gas-phase reaction Ru(CH2CHCHCH2)(CO)3 → Ru(CH2CHCHCH2)(CO)2 + CO by ωB97M-V//PBE0-D3(BJ) (remark: this method missed its lab check) -> enthalpy of reaction at 298 K 159.5 kJ mol⁻¹
single Rh adatom at an Sb-substituted A-type step of Rh(111), with every second edge atom replaced by Sb by transition-state theory on r2SCAN+rVV10 with PBEsol's prefactor (remark: this method missed its lab check on barriers; the adatom is metastable, as it's lower once it enters or rearranges the surface; the slab's magnetism may be an artefact; the added element's arrangement is assumed) -> edge-diffusion jump rate per path along the base of the step at 25 °C 92 s⁻¹, edge-diffusion jump rate per path along the base of the step at 100 °C 13000 s⁻¹, edge-diffusion jump rate per path along the base of the step at 250 °C 3.5e+06 s⁻¹, edge-diffusion jump rate per path along the base of the step at 400 °C 8e+07 s⁻¹
wurtzite zinc oxide, Se substituting for O, using elemental reference phases for the atomic chemical potentials by hybrid DFT (HSE06) (remark: not checked against measurements) -> energy of defect formation with the Fermi level at the gap centre 2.89 eV, favored charge state for the Fermi level at the gap center 0.00 e, E_f(q = +2, EF = E_VBM) 2.25 eV, E_f(q = 0, EF = E_VBM) 2.89 eV
silicon substituting for gallium at the 180-degree domain wall on (21-30) in wurtzite GaN, IDB* with kinks 2.5 u.c. apart, migration step = shift of the existing kinks, q = +1, A_wall = 87 Å² per defect by PBEsol on r2SCAN+rVV10 geometries (remark: not checked against measurements) -> barrier to domain-wall motion in the defect-free reference, same wall area 1.095 eV
cristobalite-like germanium diselenide (I-42d), Br substituting for Se by DD-RSH-CAM (remark: a further charge may be stable; this method missed its lab check) -> upper limit of the stable charge-state range 1 e, lower end of the stable charge-state range -1 e
free-standing HfO2(111) (cubic P-43m parent phase, thickness of 5 cation layers), at -3% biaxial strain, bare, held to its symmetry by one-shot HSE06 on r2SCAN+rVV10 orbitals and geometries (remark: not checked against measurements) -> total energy of the uncleaved crystal at matching strain relative to that of undeformed monoclinic bulk (space group P21/c) 232.1 meV per cation
clean Co(0001), reaction SiMe3(NMe2) → C5H14NSi* + H* (by C-H scission; SiMe3(NMe2) = (dimethylamino)trimethylsilane), lateral cell area: 0.84 nm² by optB88-vdW//r2SCAN+rVV10 (remark: not checked against measurements) -> adsorbed-product state energy with respect to the isolated reactants (with annealing of the surface) -0.95 eV
extra Ga atom in organosilicate glass (SiCOH) with CH2 as a quarter of its bridges, in charge state +1, EF = (E_VBM + E_CBM)/2, averaged over the most favourable site per cell by DFT (r2SCAN) (remark: not checked against measurements; the glass is a bond-switching model) -> incorporation energy with respect to bulk Ga 1.67 eV, solution energy relative to a free Ga atom -1.17 eV
a-In-Zn-O (cation ratio In:Zn = 1:3), metal with a share of the trapped electrons at an O vacancy holding one H (charge -1; with two electrons trapped on metals) by r2SCAN ΔSCF (remark: not checked against measurements; a learned potential made the glass; most sites may ionize in a larger cell; some sites include a lasting rearrangement of the glass; most sites are probably less stable than at charge +1) -> 1σ spread of the In 3d core-level binding-energy shift over 5 sites where that atom is In 0.22 eV, 1σ spread of the Zn 2p core-level binding-energy shift over 10 sites where that atom is Zn 0.31 eV
CO⁺ + Ir(SiH3) + 2e⁻ fragmentation channel of gas-phase Ir(SiH3)(CO) under electron impact by CCSD(T)//ωB97X-D3(BJ) (remark: not checked against measurements; includes a large, rough spin-orbit shift) -> minimum energy thermochemically required for the reaction at 0 K 16.53 eV
hexagonal Ru (ruthenium) (P63/mmc), interstitial boron atom at an I₂-type stacking fault on (0001) by DFT (r2SCAN) (remark: not checked against measurements) -> defect–fault interaction energy at the energetically preferred fault site, negative if attractive -1.614 eV
third transition state in the aqueous cleavage of the Si-Si bond of Si(OH)F2-SiH3 (a cluster model of silicon) by F⁻, 3 further explicit waters, etchant at 1 mol/L, associative path; at this point: 2 H transfers by ωB97M-V/SMD//B3LYP-D4 -> intrinsic atomic orbital (IAO) charge on the Si center 2.10 e, intrinsic atomic orbital (IAO) charge of the departing silicon -0.28 e
gas-phase ion-pair formation e⁻ + SiMe(NC4H8) → SiMe⁻ + NC4H8⁺ (rearranged) + e⁻, ligand: pyrrolidino by r2SCAN-D4//ωB97X-D3(BJ) (remark: not checked against measurements) -> minimum energy thermochemically required for the reaction at 0 K 8.14 eV
monoclinic W2As3 (C2/m), r2SCAN-relaxed structure, b < c < a by hybrid DFT (HSE06) -> resistivity scaling figure of merit ρλ (constant-λ approximation, from orientation-averaged σ) 32.4 ×10⁻¹⁶ Ω m²
Cl-terminated Si0.5Ge0.5(100)-(2×1) with one Cl per dimer atom, etch step (*Ge)2(*GeCl)SiCl → the surface without it + SiCl2(g) (SiCl2 leaving, with its neighbour's Cl), at the Si that starts bonded to Cl at 2.04, Ge at 2.38, Ge at 2.39 and Ge at 2.46 Å, whose 2.39 Å bond breaks, whose 2.38 Å bond breaks, whose 2.46 Å bond breaks, 1.22 nm² cell by r2SCAN+rVV10 (remark: this method missed its lab check on barriers; for the first to leave a perfect terrace; one random arrangement of the alloy) -> activation barrier 3.67 eV, energy barrier for the back reaction from the adsorbed product complex 0.21 eV, overall activation energy (maximum energy rise from any state to any later state, desorption included) 4.22 eV
alpha-cristobalite SiO2 (101) surface, single silanol coverage 4.9 /nm², reaction Hf-O-H* + InMe3 → Hf-O-InMe2* + CH4 (next cycle's ligand exchange; following O-H* + HfCl4 → O-HfCl3* + HCl and then O-HfCl3* + H2O → O-HfCl2(OH)* + HCl and then O-HfCl2(OH)* + H2O → O-HfCl(OH)2* + HCl and then O-HfCl(OH)2* + H2O → O-Hf(OH)3* + HCl; the grafted Hf is bonded to one O and one OH of the surface), 1.63 nm² slab cell by transition-state theory on rev-vdW-DF2//r2SCAN+rVV10 (remark: r2SCAN+rVV10 missed its lab check on barriers) -> log rate (base 10, s⁻¹ per free site) with the gas at 1 Torr as the initial state, at 100 °C 1.4, log rate (base 10, s⁻¹ per free site) with the gas at 1 Torr as the initial state, at 200 °C 0.9, log rate (base 10, s⁻¹ per free site) with the gas at 1 Torr as the initial state, at 300 °C 0.7, log rate (base 10, s⁻¹ per free site) with the gas at 1 Torr as the initial state, at 400 °C 0.5, log10 of the surface reaction rate constant in s⁻¹, starting from the adsorbed state, at 100 °C 5.8, log10 of the surface reaction rate constant in s⁻¹, starting from the adsorbed state, at 200 °C 7.2
rutile tin dioxide (P42/mnm), Ga substituting for Sn, lowest-energy configuration for each charge state by hybrid DFT (HSE06) (remark: not checked against measurements) -> acceptor ionization energy (0/-1) 0.68 eV, pressure dependence of the (0/-1) level above EV, d(ET − EV)/dP -5 meV/GPa, pressure coefficient of the (0/-1) transition level relative to the conduction band, as depth below the CBM 60 meV/GPa
an O vacancy holding one H in amorphous In2O3 by HISS (remark: a learned potential made the glass; not checked against measurements; in r2SCAN it would probably ionise first at most sites) -> std. dev. of the lowest single-hop energy barrier over sites, H migration among metal sites, charge state +1 0.64 eV
zinc-blende InP (F-43m), N on P's site next to O on P's site, charge 0, Cs symmetry, local vibrational mode: the 4th highest of 6 by DFT (r2SCAN) -> isotopic shift in harmonic frequency when the defect's ¹⁶O is replaced by ¹⁸O -20.6 cm⁻¹
the gas-phase reaction Y(OiPr)3 → YH(OiPr)2 + Me2CO by ωB97M-V//PBE0-D3(BJ) (remark: not checked against measurements) -> enthalpy of reaction at 298 K 224.3 kJ mol⁻¹, ΔGr at 298 K and 1 bar 172 kJ mol⁻¹, ΔGr at 500 K and 1 bar 136 kJ mol⁻¹, ΔGr at 700 K and 1 bar 99 kJ mol⁻¹
isolated Mn⁰–Tc⁰ atom pair, lowest electronic state found, relative to the separated-atom limit by scalar-relativistic MP2 (remark: not checked against measurements; less sure, as one determinant describes the pair poorly) -> interaction energy ΔE_int at 1.6 Å 3.454 eV, interaction energy ΔE_int at 1.8 Å 2.732 eV, interaction energy ΔE_int at 2 Å 1.398 eV
the gas-phase dissociative ionization e⁻ + ZrF4(py) → ZrF3(py)⁺ + F + 2 e⁻, py: pyridine by PBE0-D3(BJ)//ωB97X-D3(BJ) (remark: not checked against measurements) -> minimum energy thermochemically required for the reaction at 0 K 11.95 eV
In-Ga-Zn oxide (amorphous, 10:1:1 metal atomic ratio), O atom (bonded to 3 In at 2.06 to 2.15 Å), defect-free quenched configuration #2 by HSE06 on r2SCAN geometries (remark: such values missed their lab check; a learned potential made the glass) -> nuclear quadrupole coupling constant C_Q of ¹⁷O 5.29 MHz
B- and P-doped silica glass with B:P:Si = 3:2:14 (simulated as Si28B6P4O75), reaction P-O + H2 → P-H + H-O of one molecule with one P-O bond, for one 1.56 Å P–O bond chosen for a low-energy transition state, attacked P bonded to 4 O, leaving O bonded to 1 P and 1 Si with a bond angle of 152° by r2SCAN on r2SCAN+rVV10 geometries (remark: not checked against measurements; the glass is a bond-switching model) -> insertion energy of the intact molecule from the gas phase to a site beside the bond in the empty glass 0.39 eV